{"compound": "Zn atom occupying an Zr site in amorphous Zr41Si11N48", "system": "mean across local environments, one per site", "method": "RPBE on r2SCAN geometries", "remark": "not checked against measurements; a learned potential made the glass; some hops don't start from their lowest state; some hops differ from the host atom's; only 2 sites gave a value; sites were chosen for an easy hop of the host's atom", "binding energy of the solute–V_Zr pair at neighbouring sites (positive = bound) [eV]": -0.60}
{"compound": "Bi on Zr's site in amorphous Ru50Zr50", "system": "mean over sites", "method": "PBEsol on r2SCAN geometries", "remark": "not checked against measurements; a learned potential made the glass; only 1 site gave a value; sites were chosen for an easy hop of the host's atom", "binding energy of the solute–V_Zr pair at neighbouring sites (positive = bound) [eV]": 0.33, "Em into a neighbouring V_Zr [eV]": 0.26}
{"compound": "Li on Zr's site in amorphous Cu50Zr50", "system": "mean over sites", "method": "PBEsol on r2SCAN geometries", "remark": "not checked against measurements; a learned potential made the glass; only 1 site gave a value; sites were chosen for an easy hop of the host's atom", "binding energy of the solute–V_Zr pair at neighbouring sites (positive = bound) [eV]": -0.09, "Em into a neighbouring V_Zr [eV]": 0.27}